Simulation summary

formula, system, functional, remark, result
TS of the protolysis Al(CH3)2Cl(g) + PH3(g) → Al(CH3)(PH2)Cl(g) + CH4(g), S = 0 pathway, ωB97X-D3(BJ), -, imaginary frequency ν‡ (absolute value) 1316 cm^-1; length of the additional Al-H bond between the two reactants 1.71 Å; MBO(Al–H) for the additional bond between reactants 1 and 2 0.25; Σq_Hirshfeld (atoms of reactant 1) -0.03 e
P-4m2 GaAlAs2 with 3.4×10²⁰ Mg atoms/cm³ occupying 3.12% of the Ga positions, "chemically ordered alloy, periodic neutral impurities, r2SCAN lattice of the undoped host, spin-orbit coupling neglected", DFT (r2SCAN), not checked against measurements, E_V − E_F (undoped host with the same number of holes in jellium) 0.121 eV
wurtzite Al0.67Sc0.33N with Y on 16.7% of the cation sites, "(0001) film at -2% biaxial strain, one quasi-random Al24Sc16Y8N48 cell, lowest unconstrained path found for polarization reversal in 48 formula units", HSE06 on r2SCAN+rVV10 geometries, -, calculated bandgap (at the transition state) 3.83 eV
Ag at the coincidence-site interface joining Mo(110) to TiN(001), "1 solute per 0.84 nm², 12:10 surface unit cell match, twist angle 26.2°, TiN strain -1.9% and -4.1%", DFT (r2SCAN), "not checked against measurements; an idealized interface, with no sites tried inside the TiN; the fracture surfaces are metastable", "free-surface segregation energy of a substitutional solute in bulk molybdenum, segregated to the TiN fracture surface (negative if bound) -0.43 eV"